Ag₂PbSiS₂Se₂ (Fmm2) was studied in PBEsol, where its volume per atom equals 24.0 A^3/atom.

MgZnSe₂ (P-4m2) (3/3 superlattice) was studied in r2SCAN, where its volume per atom equals 24.4 A^3/atom.

In₅N₂P₂As (R3m) was studied in PBEsol, where its volume per atom equals 21.6 A^3/atom.

Ba₂Te₂SeS (P1) ((001) plane strained biaxially by -1.2%) was studied in MS0, where its volume per atom equals 36.8 A^3/atom.

MgCd₃S₄ (P3m1) (+1.5% uniaxial deformation along [0001]) was studied in PET-OMAD-S+D3(BJ) (machine-learned potential), where its volume per atom equals 23.6 A^3/atom.

Within HSE06, CaPbTe₂ (P4/mmm) is found to have a volume per atom of 33.7 A^3/atom.

Within PET-OMat-S+D3(BJ) (machine-learned potential), LaLuSe₃ (Pnma) is found to have a volume per atom of 26.6 A^3/atom.

Ti₃Mo₃C₄N₂ (P4mm) was studied in HISS, where its volume per atom equals 9.8 A^3/atom.